Calculated properties

Ba2CuIn7 [#115] by r²SCAN => mean Bader basin volume (Ba) 29.5 Å³, mean Bader basin volume (Cu) 22.2 Å³, mean Bader basin volume (In) 29.2 Å³
Ca5AuGa2 [#140] by r²SCAN => unscreened plasma energy of free electrons 2.42 eV, lowest plasmon 3.61 eV, width of clear window above plasmon 0.00 eV, plasmonic quality −ε1/ε2 at 633 nm 0.39, sunlight absorbed by an opaque piece 38 %, daylight through a 10 nm film 34 %
K3ScCl6 [P21/c] by r²SCAN+rVV10 => mean electron mass 22.00 electron masses
In3Te4 [#215] by r²SCAN+rVV10 => volume 36.8 Å³ per atom
Ba4RhCuZn2 [P-6m2] by r²SCAN+rVV10 => states at the Fermi level per eV per atom of its element (Ba 5d) 0.74, states at the Fermi level per eV per atom of its element (Rh 4d) 0.37, states at the Fermi level per eV per atom of its element (Cu 3d) 0.042, states at the Fermi level per eV per atom of its element (Zn 3d) 0.006
CaLaAuSn [#216] by r²SCAN => mean Bader charge (Ca) 1.38 e, mean Bader charge (La) 1.46 e, mean Bader charge (Au) -1.31 e, mean Bader charge (Sn) -1.54 e
CaSc2Au2 [#127] by r²SCAN => unscreened plasma energy of free electrons 2.86 eV, least unscreened plasma energy over polarisations 2.36 eV, lowest plasmon 5.59 eV, plasmonic quality −ε1/ε2 at 633 nm 0.64, sunlight absorbed by an opaque piece 41 %, daylight through a 10 nm film 41 %
LiLa2MoO6 [P21/c] by HSE => calculated band gap 1.68 eV
Ba2AlPuS5 [#36] by HSE => calculated least direct gap 1.93 eV
YRh2IrGa4 [#166] by r²SCAN => field gradient Vzz (Y) 1.70 ×10²¹ V/m², field gradient's asymmetry (Y) 0.00, field gradient Vzz (Rh) -1.81 ×10²¹ V/m², field gradient's asymmetry (Rh) 0.00
MnFe3Cr2(PO4)6 [#1] by r²SCAN+U => elastic constant (C44) 52.5 GPa, elastic constant (C55) 49.9 GPa, elastic constant (C66) 40.4 GPa, elastic constant (C14) -0.8 GPa, elastic constant (C15) -18.1 GPa, elastic constant (C16) 11.6 GPa
YSc2RhPd2Sn3 [#38] by r²SCAN => reflectance (450 nm) 46 %, reflectance (550 nm) 53 %, reflectance (633 nm) 50 %, reflectance (650 nm) 49 %